| compound | system | method | remark | result |
|---|---|---|---|---|
| a shorted capacitor of polar (Pca21) Hf0.5Zr0.5O2 (001) between Mo(110) electrodes | 8 cation planes thick, ordered alloy, bcc Mo strained to fit the film, abrupt single-domain model, polarization counted from cubic fluorite, with Al in place of all the outermost cations and 1/2 O removed for each outermost cation at its top interface, polarized away from the top interface | r2SCAN+rVV10 | the same calculation in HSE06 missed its lab check | electron Schottky barrier height with polarization pointing away from the interface 2.69 eV; electron barrier height for polarization directed toward the interface 1.47 eV; hole injection barrier at the electrode from which the polarization points away 1.91 eV; hole SBH at the interface on the head side of the polarization vector 3.13 eV |
| (0001)-oriented wurtzite ZnO between short-circuited nitrogen-terminated NbN(111) electrodes | 8 cation planes thick, rock-salt NbN strained to fit the film, abrupt single-domain model | r2SCAN+rVV10 | the same calculation in HSE06 missed its lab check; an electrode reconstructed; sensitive to the k-mesh; carriers spilled into the film in r2SCAN+rVV10, so barriers and fields reflect a pinned band edge, not the interface | electron Schottky barrier height with polarization pointing away from the interface -0.59 eV; electron barrier height for polarization directed toward the interface -0.03 eV; hole injection barrier at the electrode from which the polarization points away 1.78 eV; hole SBH at the interface on the head side of the polarization vector 1.22 eV |
| MFM capacitor at 0 V (ferroelectric: Pca21 Hf$_{0.5}$Zr$_{0.5}$O$_2$ (111), both electrodes: Ir (111)) | 6 cation planes thick, ordered alloy, fcc Ir strained to fit the film, abrupt single-domain model, polarization counted from cubic fluorite | r2SCAN+rVV10 | the same calculation in HSE06 missed its lab check | electron Schottky barrier height with polarization pointing away from the interface 2.14 eV; electron barrier height for polarization directed toward the interface 2.28 eV; hole injection barrier at the electrode from which the polarization points away 2.43 eV; hole SBH at the interface on the head side of the polarization vector 2.29 eV |
| polar Pca2_1 HfO$_2$(001) slab between the (0001) faces of two hafnium electrodes shorted together | 8 cation planes thick, hcp Hf strained to fit the film, abrupt single-domain model, polarization counted from cubic fluorite | RPBE on r2SCAN+rVV10 geometries | the same calculation in HSE06 missed its lab check; the electrode is strained by up to 5.6% | electron Schottky barrier height with polarization pointing away from the interface 1.16 eV; electron barrier height for polarization directed toward the interface 1.58 eV; hole injection barrier at the electrode from which the polarization points away 3.43 eV; hole SBH at the interface on the head side of the polarization vector 3.01 eV |
| a shorted capacitor of tetragonal (P4mm) PbTiO3 (001) between Rh-ended RhAl(001) electrodes | 16 cation planes thick, ending in TiO2 below and PbO above, CsCl-type RhAl strained to fit the film, abrupt single-domain model, polarized away from the top interface | TASK on r2SCAN+rVV10 geometries | the same calculation in HSE06 missed its lab check; the electrode is strained by up to 7.8%; carriers spilled into the film in r2SCAN+rVV10, so barriers and fields reflect a pinned band edge, not the interface | electron Schottky barrier height with polarization pointing away from the interface 0.99 eV; electron barrier height for polarization directed toward the interface -0.36 eV; hole injection barrier at the electrode from which the polarization points away 1.52 eV; hole SBH at the interface on the head side of the polarization vector 2.86 eV |
| short-circuited TiB$_2$(0001)/Hf$_{0.5}$Zr$_{0.5}$O$_2$(001)/TiB$_2$(0001) capacitor with a polar Pca2_1 film and Ti-terminated electrodes | 8 cation planes thick, ordered alloy, AlB2-type TiB2 strained to fit the film, abrupt single-domain model, polarization counted from cubic fluorite | HSE06 band edges on the r2SCAN+rVV10 line-up | this method missed its lab check; a band edge is near the Fermi level in r2SCAN+rVV10, so carriers may spill into the film | electron Schottky barrier height with polarization pointing away from the interface 1.22 eV; electron barrier height for polarization directed toward the interface 0.62 eV; hole injection barrier at the electrode from which the polarization points away 4.53 eV; hole SBH at the interface on the head side of the polarization vector 5.13 eV |
| Hf$_{0.5}$Zr$_{0.5}$O$_2$ (tetragonal, P42/nmc, (100) orientation) between the Ti-terminated (111) faces of two TiN electrodes shorted together | 8 cation planes thick, ordered alloy, clamped to the polar phase's lattice, pseudocubic indices, fourfold axis in the plane along the polar phase's long axis, rock-salt TiN strained to fit the film, abrupt single-domain model | RPBE on r2SCAN+rVV10 geometries | the same calculation in HSE06 missed its lab check | n-type Schottky barrier height Φ$_{Bn}$ (mean of the two interfaces) 0.49 eV; mean Schottky barrier for holes at the two interfaces 3.87 eV |
| a shorted capacitor of polar (Pca21) HfO2 (001) between CoAl(110) electrodes | 8 cation planes thick, CsCl-type CoAl strained to fit the film, abrupt single-domain model, polarization counted from cubic fluorite | RPBE on r2SCAN+rVV10 geometries | the same calculation in HSE06 missed its lab check; the electrode is strained by up to 7.3% | electron Schottky barrier height with polarization pointing away from the interface 1.62 eV; electron barrier height for polarization directed toward the interface 2.49 eV; hole injection barrier at the electrode from which the polarization points away 3.02 eV; hole SBH at the interface on the head side of the polarization vector 2.14 eV |
| MFM capacitor at 0 V (ferroelectric: tetragonal P4mm KNbO$_3$ (001), both electrodes: Al (001)) | 16 cation planes thick, ending in NbO2 below and KO above, fcc Al strained to fit the film, abrupt single-domain model, polarized toward the top interface | PBEsol on r2SCAN+rVV10 geometries | the same calculation in HSE06 missed its lab check; an electrode reconstructed; sensitive to the k-mesh; carriers spilled into the film in r2SCAN+rVV10, so barriers and fields reflect a pinned band edge, not the interface | electron Schottky barrier height with polarization pointing away from the interface -0.45 eV; electron barrier height for polarization directed toward the interface -0.36 eV; hole injection barrier at the electrode from which the polarization points away 1.99 eV; hole SBH at the interface on the head side of the polarization vector 1.91 eV |
| a shorted capacitor of polar (Pca21) Hf0.5Zr0.5O2 (001) between O-ended IrO2(100) electrodes | 8 cation planes thick, ordered alloy, rutile IrO2 strained to fit the film, abrupt single-domain model, polarization counted from cubic fluorite | spin-polarized r2SCAN+rVV10 on geometries relaxed without spin | the same calculation in HSE06 missed its lab check; the film became distorted at an interface | electron Schottky barrier height with polarization pointing away from the interface 3.54 eV; electron barrier height for polarization directed toward the interface 1.77 eV; hole injection barrier at the electrode from which the polarization points away 1.05 eV; hole SBH at the interface on the head side of the polarization vector 2.82 eV |
| a shorted capacitor of polar (Pca21) ZrO2 (001) between Cu(111) electrodes | 8 cation planes thick, fcc Cu strained to fit the film, abrupt single-domain model, polarization counted from cubic fluorite | PBEsol with a finer k-mesh on r2SCAN+rVV10 geometries | the same calculation in HSE06 missed its lab check | electron Schottky barrier height with polarization pointing away from the interface 1.68 eV; electron barrier height for polarization directed toward the interface 1.97 eV; hole injection barrier at the electrode from which the polarization points away 2.16 eV; hole SBH at the interface on the head side of the polarization vector 1.87 eV |
| polar Pca2_1 Hf$_{0.5}$Zr$_{0.5}$O$_2$(111) slab between the (0001) faces of two ruthenium electrodes shorted together | 6 cation planes thick, ordered alloy, hcp Ru strained to fit the film, abrupt single-domain model, polarization counted from cubic fluorite, with 1/2 F added for each outermost cation at its top interface, polarized toward the top interface | PBEsol with a finer k-mesh on r2SCAN+rVV10 geometries | the same calculation in HSE06 missed its lab check | electron Schottky barrier height with polarization pointing away from the interface 1.61 eV; electron barrier height for polarization directed toward the interface 1.83 eV; hole injection barrier at the electrode from which the polarization points away 2.46 eV; hole SBH at the interface on the head side of the polarization vector 2.24 eV |
| MFM capacitor at 0 V (ferroelectric: tetragonal P4mm PbTiO$_3$ (001), both electrodes: Pt (001)) | 13 cation planes thick, ending in PbO, fcc Pt strained to fit the film, abrupt single-domain model | TASK on r2SCAN+rVV10 geometries | the same calculation in HSE06 missed its lab check | electron Schottky barrier height with polarization pointing away from the interface 1.56 eV; electron barrier height for polarization directed toward the interface 1.11 eV; hole injection barrier at the electrode from which the polarization points away 0.99 eV; hole SBH at the interface on the head side of the polarization vector 1.43 eV |
| (0001)-oriented wurtzite Zn$_{0.67}$Mg$_{0.33}$O between short-circuited nitrogen-terminated TiN(111) electrodes | 8 cation planes thick, ordered alloy with zigzag chains of the rarer cation, rock-salt TiN strained to fit the film, abrupt single-domain model | PBEsol with a finer k-mesh on r2SCAN+rVV10 geometries | the same calculation in HSE06 missed its lab check; the electrode is strained by up to 6.1%; an electrode reconstructed; a band edge is near the Fermi level in r2SCAN+rVV10, so carriers may spill into the film | electron Schottky barrier height with polarization pointing away from the interface -0.02 eV; electron barrier height for polarization directed toward the interface 0.68 eV; hole injection barrier at the electrode from which the polarization points away 1.63 eV; hole SBH at the interface on the head side of the polarization vector 0.93 eV |
| (0001)-oriented wurtzite AlN between short-circuited (110)-oriented NbN electrodes | 8 cation planes thick, rock-salt NbN strained to fit the film, abrupt single-domain model | TASK on r2SCAN+rVV10 geometries | the same calculation in HSE06 missed its lab check | electron Schottky barrier height with polarization pointing away from the interface 3.87 eV; electron barrier height for polarization directed toward the interface 3.04 eV; hole injection barrier at the electrode from which the polarization points away 2.12 eV; hole SBH at the interface on the head side of the polarization vector 2.95 eV |
| (0001)-oriented wurtzite Al$_{0.67}$Sc$_{0.33}$N between short-circuited nitrogen-terminated ZrN(111) electrodes | 8 cation planes thick, ordered alloy with zigzag chains of the rarer cation, rock-salt ZrN strained to fit the film, abrupt single-domain model | HSE06 band edges on the r2SCAN+rVV10 line-up | this method missed its lab check; an electrode reconstructed | electron Schottky barrier height with polarization pointing away from the interface 2.38 eV; electron barrier height for polarization directed toward the interface 1.60 eV; hole injection barrier at the electrode from which the polarization points away 1.66 eV; hole SBH at the interface on the head side of the polarization vector 2.44 eV |
| a shorted capacitor of wurtzite AlN (0001) between Ru(0001) electrodes | 10 cation planes thick, hcp Ru strained to fit the film, abrupt single-domain model | RPBE on r2SCAN+rVV10 geometries | the same calculation in HSE06 missed its lab check; sensitive to the k-mesh | electron Schottky barrier height with polarization pointing away from the interface 2.60 eV; electron barrier height for polarization directed toward the interface 2.80 eV; hole injection barrier at the electrode from which the polarization points away 1.74 eV; hole SBH at the interface on the head side of the polarization vector 1.54 eV |
| (0001)-oriented wurtzite Al$_{0.67}$Sc$_{0.33}$N between short-circuited vanadium-terminated VN(111) electrodes | 8 cation planes thick, ordered alloy with zigzag chains of the rarer cation, rock-salt VN strained to fit the film, abrupt single-domain model | PBEsol with a finer k-mesh on r2SCAN+rVV10 geometries | the same calculation in HSE06 missed its lab check; an electrode reconstructed | electron Schottky barrier height with polarization pointing away from the interface 0.58 eV; electron barrier height for polarization directed toward the interface 1.28 eV; hole injection barrier at the electrode from which the polarization points away 2.26 eV; hole SBH at the interface on the head side of the polarization vector 1.55 eV |
| MFM capacitor at 0 V (ferroelectric: tetragonal P4mm BaTiO$_3$ (001), both electrodes: Ag (001)) | 16 cation planes thick, ending in TiO2 below and BaO above, fcc Ag strained to fit the film, abrupt single-domain model, polarized toward the top interface | r2SCAN+rVV10 | the same calculation in HSE06 missed its lab check; carriers spilled into the film in r2SCAN+rVV10, so barriers and fields reflect a pinned band edge, not the interface | electron Schottky barrier height with polarization pointing away from the interface -0.09 eV; electron barrier height for polarization directed toward the interface -0.09 eV; hole injection barrier at the electrode from which the polarization points away 2.31 eV; hole SBH at the interface on the head side of the polarization vector 2.32 eV |
| Co(0001)/w-Al$_{0.75}$Sc$_{0.25}$N(0001)/Co(0001) junction in short circuit | 8 cation planes thick, ordered alloy with zigzag chains of the rarer cation, hcp Co strained to fit the film, abrupt single-domain model | PBEsol with a finer k-mesh on r2SCAN+rVV10 geometries | the same calculation in HSE06 missed its lab check; an electrode reconstructed | electron Schottky barrier height with polarization pointing away from the interface 1.69 eV; electron barrier height for polarization directed toward the interface 1.97 eV; hole injection barrier at the electrode from which the polarization points away 1.91 eV; hole SBH at the interface on the head side of the polarization vector 1.64 eV |
| (001)-oriented SrRuO$_3$/P4mm-PbTiO$_3$/SrRuO$_3$ heterostructure with RuO$_2$-terminated electrodes under short-circuit boundary conditions | 17 cation planes thick, ending in PbO, at -2% biaxial strain, cubic perovskite SrRuO3 strained to fit the film, abrupt single-domain model | spin-polarized r2SCAN+rVV10 on geometries relaxed without spin | the same calculation in HSE06 missed its lab check; sensitive to spin; carriers spilled into the film in r2SCAN+rVV10, so barriers and fields reflect a pinned band edge, not the interface | electron Schottky barrier height with polarization pointing away from the interface 1.41 eV; electron barrier height for polarization directed toward the interface -0.26 eV; hole injection barrier at the electrode from which the polarization points away 0.64 eV; hole SBH at the interface on the head side of the polarization vector 2.31 eV |
| a shorted capacitor of polar (Pca21) Hf0.5Zr0.5O2 (001) between W(110) electrodes | 8 cation planes thick, ordered alloy, bcc W strained to fit the film, abrupt single-domain model, polarization counted from cubic fluorite, with 1 O added for each outermost cation at its top interface, polarized toward the top interface | HSE06 band edges on the r2SCAN+rVV10 line-up | this method missed its lab check | electron Schottky barrier height with polarization pointing away from the interface 1.91 eV; electron barrier height for polarization directed toward the interface 1.84 eV; hole injection barrier at the electrode from which the polarization points away 3.84 eV; hole SBH at the interface on the head side of the polarization vector 3.92 eV |
| a shorted capacitor of wurtzite Al0.75Y0.25N (0001) between N-ended TaN(111) electrodes | 8 cation planes thick, ordered alloy with zigzag chains of the rarer cation, rock-salt TaN strained to fit the film, abrupt single-domain model | PBEsol on r2SCAN+rVV10 geometries | the same calculation in HSE06 missed its lab check; the electrode is strained by up to 7.8%; an electrode reconstructed | electron Schottky barrier height with polarization pointing away from the interface 0.80 eV; electron barrier height for polarization directed toward the interface 1.06 eV; hole injection barrier at the electrode from which the polarization points away 1.89 eV; hole SBH at the interface on the head side of the polarization vector 1.63 eV |
| a shorted capacitor of wurtzite AlN (0001) between Ir(110) electrodes | 8 cation planes thick, fcc Ir strained to fit the film, abrupt single-domain model | TASK on r2SCAN+rVV10 geometries | the same calculation in HSE06 missed its lab check | electron Schottky barrier height with polarization pointing away from the interface 4.22 eV; electron barrier height for polarization directed toward the interface 3.65 eV; hole injection barrier at the electrode from which the polarization points away 1.77 eV; hole SBH at the interface on the head side of the polarization vector 2.35 eV |
| MFM capacitor at 0 V (ferroelectric: Pca21 Hf$_{0.5}$Zr$_{0.5}$O$_2$ (111), both electrodes: Cu (111)) | 6 cation planes thick, ordered alloy, fcc Cu strained to fit the film, abrupt single-domain model, polarization counted from cubic fluorite | r2SCAN+rVV10 | the same calculation in HSE06 missed its lab check; the electrode is strained by up to 5.7% | electron Schottky barrier height with polarization pointing away from the interface 1.66 eV; electron barrier height for polarization directed toward the interface 1.55 eV; hole injection barrier at the electrode from which the polarization points away 2.93 eV; hole SBH at the interface on the head side of the polarization vector 3.04 eV |
| TiB$_2$(0001)/w-AlN(0001)/TiB$_2$(0001) junction in short circuit with B termination of both electrodes | 8 cation planes thick, AlB2-type TiB2 strained to fit the film, abrupt single-domain model | RPBE on r2SCAN+rVV10 geometries | the same calculation in HSE06 missed its lab check | electron Schottky barrier height with polarization pointing away from the interface 1.71 eV; electron barrier height for polarization directed toward the interface 2.90 eV; hole injection barrier at the electrode from which the polarization points away 2.66 eV; hole SBH at the interface on the head side of the polarization vector 1.47 eV |
| shorted MIM capacitor with a wurtzite Al$_{0.67}$Sc$_{0.33}$N(0001) dielectric and Pt(111) electrodes | 8 cation planes thick, ordered alloy with zigzag chains of the rarer cation, fcc Pt strained to fit the film, abrupt single-domain model, with 1/3 N added for each outermost cation at its top interface, polarized toward the top interface | PBEsol with a finer k-mesh on r2SCAN+rVV10 geometries | the same calculation in HSE06 missed its lab check | electron Schottky barrier height with polarization pointing away from the interface 1.49 eV; electron barrier height for polarization directed toward the interface 1.85 eV; hole injection barrier at the electrode from which the polarization points away 1.32 eV; hole SBH at the interface on the head side of the polarization vector 0.97 eV |
| MFM capacitor at 0 V (ferroelectric: tetragonal P4mm BaTiO$_3$ (001), both electrodes: Pd (001)) | 16 cation planes thick, ending in TiO2 below and BaO above, fcc Pd strained to fit the film, abrupt single-domain model, polarized toward the top interface | LDA on r2SCAN+rVV10 geometries | the same calculation in HSE06 missed its lab check | electron Schottky barrier height with polarization pointing away from the interface 0.39 eV; electron barrier height for polarization directed toward the interface 0.53 eV; hole injection barrier at the electrode from which the polarization points away 1.39 eV; hole SBH at the interface on the head side of the polarization vector 1.25 eV |
| (001)-oriented SrRuO$_3$/P4mm-BaTiO$_3$/SrRuO$_3$ heterostructure with RuO$_2$-terminated electrodes under short-circuit boundary conditions | 17 cation planes thick, ending in BaO, cubic perovskite SrRuO3 strained to fit the film, abrupt single-domain model, with Pb in place of all the outermost cations at its top interface, polarized toward the top interface | RPBE on r2SCAN+rVV10 geometries | the same calculation in HSE06 missed its lab check; sensitive to spin; a band edge may be pinned at the Fermi level | electron Schottky barrier height with polarization pointing away from the interface 0.87 eV; electron barrier height for polarization directed toward the interface 0.19 eV; hole injection barrier at the electrode from which the polarization points away 1.02 eV; hole SBH at the interface on the head side of the polarization vector 1.70 eV |
| shorted capacitor of wurtzite Al0.67Sc0.33N (0001) on Ti-ended TiN(111) and under Ru(0001) | 8 cation planes thick, ordered alloy with zigzag chains of the rarer cation, rock-salt TiN and hcp Ru strained to fit the film, abrupt single-domain model, polarized away from the top interface | TASK on r2SCAN+rVV10 geometries | the same calculation in HSE06 missed its lab check; the bottom electrode is strained by up to 5.6% | electron Schottky barrier height with polarization pointing away from the interface 2.03 eV; electron barrier height for polarization directed toward the interface 2.10 eV; hole injection barrier at the electrode from which the polarization points away 1.94 eV; hole SBH at the interface on the head side of the polarization vector 1.87 eV |
| (001)-oriented SrNbO$_3$/P4mm-PbTiO$_3$/SrNbO$_3$ heterostructure with SrO-terminated electrodes under short-circuit boundary conditions | 17 cation planes thick, ending in TiO2, cubic perovskite SrNbO3 strained to fit the film, abrupt single-domain model | RPBE on r2SCAN+rVV10 geometries | the same calculation in HSE06 missed its lab check; sensitive to the k-mesh; carriers spilled into the film in r2SCAN+rVV10, so barriers and fields reflect a pinned band edge, not the interface | electron Schottky barrier height with polarization pointing away from the interface -0.02 eV; electron barrier height for polarization directed toward the interface -0.55 eV; hole injection barrier at the electrode from which the polarization points away 1.67 eV; hole SBH at the interface on the head side of the polarization vector 2.19 eV |
| MFM capacitor at 0 V (ferroelectric: Pca21 HfO$_2$ (111), both electrodes: Ir (111)) | 6 cation planes thick, fcc Ir strained to fit the film, abrupt single-domain model, polarization counted from cubic fluorite | TASK on r2SCAN+rVV10 geometries | the same calculation in HSE06 missed its lab check | electron Schottky barrier height with polarization pointing away from the interface 3.02 eV; electron barrier height for polarization directed toward the interface 3.16 eV; hole injection barrier at the electrode from which the polarization points away 2.78 eV; hole SBH at the interface on the head side of the polarization vector 2.64 eV |